Simulation summary

Compound	Space group	System	Functional	Work function [eV]
nickel monosilicide (NiSi)	-	(001) slab, ~11 Å thick, outermost Ni replaced by Pt	r2SCAN meta-GGA	4.65
RuLaSi3	No. 107	(100) surface, film thickness 8.5 Å	DFT (PBEsol)	4.05
CuSnO2	P4mm	sheet, 1 layer	rev-vdW-DF2	5.32
beta-SbO2	C2/c	(001) surface, 3.9 Å film	r2SCAN+rVV10	6.25
lanthanum trialuminide (LaAl3)	-	(0001) slab, ~9 Å thick, outermost Al replaced by In	r2SCAN+rVV10	3.74
monoclinic nickel diphosphide	No. 15	(001) surface, film thickness 7.3 Å	DFT (PBE)	5.04
Sr3Ca	No. 221	(111) surface, film thickness 3.4 Å	PW91	0.72
TaMnGe4	C2/m	(100) surface, 4.1 Å film	DFT (PBEsol)	4.51